Computed values

EuCa<sub>2</sub>SnPb<sub>3</sub> (C2/c, No. 15) / DFT-r2SCAN / average DOS within approximately ±0.4 eV of the Fermi level: 0.768 states/eV per atom / spin polarization near E<sub>F</sub>: 44.80 % / largest local spin magnetic moment μ<sub>spin</sub>: 6.998 μ_B / ΔE<sub>mix</sub> vs. Immm EuCa<sub>2</sub>Sn<sub>4</sub> and Immm EuCa<sub>2</sub>Pb<sub>4</sub>: 1.700 meV/atom
Y<sub>3</sub>Se (C2/m, No. 12) / DFT-PBEsol / average DOS within approximately ±0.4 eV of the Fermi level: 1.200 states/eV per atom
Cr<sub>2</sub>Ti<sub>2</sub>WC<sub>5</sub> (R-3m, No. 166) / DFT-r2SCAN / average DOS within approximately ±0.4 eV of the Fermi level: 0.382 states/eV per atom / spin polarization near E<sub>F</sub>: 36.95 % / largest local spin magnetic moment μ<sub>spin</sub>: 1.986 μ_B
HfPd<sub>9</sub>Sn<sub>2</sub> (P4/mmm, No. 123), As<sub>Sn</sub>, substituted fraction x = 1/4 / vdW-DF2 / average DOS within approximately ±0.4 eV of the Fermi level: 0.320 states/eV per atom
Ba<sub>2</sub>CuSn<sub>3</sub> (Fmmm, No. 69), neutral Va<sub>Cu</sub>, supercell size: 24 atoms / optB88-vdW / average DOS within approximately ±0.4 eV of the Fermi level: 0.464 states/eV per atom
CrAl<sub>8</sub> (I4/mmm, No. 139) / DFT-HSE06 / average DOS within approximately ±0.4 eV of the Fermi level: 0.360 states/eV per atom / spin polarization near E<sub>F</sub>: 10.41 % / largest local spin magnetic moment μ<sub>spin</sub>: 3.643 μ_B
SrIrCuO<sub>5</sub> (C2/c, No. 15) / DFT-PBEsol / average DOS within approximately ±0.4 eV of the Fermi level: 0.712 states/eV per atom / spin polarization near E<sub>F</sub>: 0.98 % / largest local spin magnetic moment μ<sub>spin</sub>: 0.086 μ_B
β-molybdenum digermanide (I4/mmm, No. 139), La<sub>Mo</sub>, substituted fraction x = 1/9 / DFT-r2SCAN / average DOS within approximately ±0.4 eV of the Fermi level: 0.299 states/eV per atom
Cr<sub>5</sub>MoGe<sub>2</sub> (P-4m2, No. 115) / TPSS / average DOS within approximately ±0.4 eV of the Fermi level: 0.751 states/eV per atom
SrMgCu<sub>2</sub>Si<sub>2</sub> (P-3m1, No. 164) / DFT-HSE06 / average DOS within approximately ±0.4 eV of the Fermi level: 0.340 states/eV per atom
NiAgCu<sub>2</sub>In<sub>8</sub> (C222, No. 21), Co<sub>Cu</sub> (next to 8 In and 2 Ni), substituted fraction x = 1/6 / DFT-HSE06 / average DOS within approximately ±0.4 eV of the Fermi level: 0.336 states/eV per atom
SrRh<sub>2</sub>O<sub>6</sub> (P-31m, No. 162) / rev-vdW-DF2 / average DOS within approximately ±0.4 eV of the Fermi level: 0.791 states/eV per atom / spin polarization near E<sub>F</sub>: 1.54 % / largest local spin magnetic moment μ<sub>spin</sub>: 0.530 μ_B